Computed values

We ran RPBE + transition-state theory with a kT/h prefactor on a Si dangling bond (backed by three Si, a model of the Pb1 centre) near the interface of Si₄O₅N₂ on a Si(001) substrate (1.0 Å into the Si from interface 2, total charge 0, reaction: Si-H → bare Si + H on a nearby anion) (remark: one path at one site in one model; the same calculation in HSE06 missed its lab check) and found that its log10 of the forward rate constant (s⁻¹) from the ZPE-corrected barrier at 125 °C is -8.1 and its log10 of the forward rate constant (s⁻¹) from the ZPE-corrected barrier at 400 °C is 0.7.
We ran RPBE + transition-state theory with a kT/h prefactor on a C dangling bond with three Si back bonds near the interface of SiO₂ on 4H-SiC{0001} polar faces (0.8 Å into the 4H-SiC from interface 2, the C face, (000-1), of 4H-SiC against SiO2, total charge 0, reaction: C• + HF → C-F + H) (remark: one path at one site in one model; not checked against measurements) and found that its log10 of the forward rate constant (s⁻¹) from the ZPE-corrected barrier at 125 °C is -16.6, its log10 of the forward rate constant (s⁻¹) from the ZPE-corrected barrier at 400 °C is -4.3, its log10 of the backward rate constant in s⁻¹, including ZPE correction, at 125 °C is 3.2 and its log10 of the backward rate constant in s⁻¹, including ZPE correction, at 400 °C is 7.4.
We ran r²SCAN + transition-state theory with a kT/h prefactor on nitrogen vacancy (V_N) in the vicinity of the Al₂SiO₅/GaN(0001) interface (1.5 Å into the GaN from interface 1, the Ga face, (0001), of GaN against Al2SiO5, total charge +1, reaction: the N vacancy + H2 → 2 H on its cations) (remark: one path at one site in one model; not checked against measurements) and found that its log10 of the forward rate constant (s⁻¹) from the ZPE-corrected barrier at 125 °C is 10.8, its log10 of the forward rate constant (s⁻¹) from the ZPE-corrected barrier at 400 °C is 11.9, its log10 of the backward rate constant in s⁻¹, including ZPE correction, at 125 °C is -6.8 and its log10 of the backward rate constant in s⁻¹, including ZPE correction, at 400 °C is 1.5.
When vacant O site near the boundary between non-crystalline SiO₂ and non-crystalline InGaZnO₄ (model 2) (5.4 Å into the amorphous SiO2 from interface 1, total charge 0, reaction: Si-Si + NH3 → Si-NH2 + H-Si) is calculated with HISS + transition-state theory with a kT/h prefactor (remark: one path at one site in one model; not checked against measurements), the log10 of the forward rate constant (s⁻¹) from the ZPE-corrected barrier at 125 °C is -20.7, the log10 of the forward rate constant (s⁻¹) from the ZPE-corrected barrier at 400 °C is -6.7, the log10 of the backward rate constant in s⁻¹, including ZPE correction, at 125 °C is -14.1 and the log10 of the backward rate constant in s⁻¹, including ZPE correction, at 400 °C is -2.8.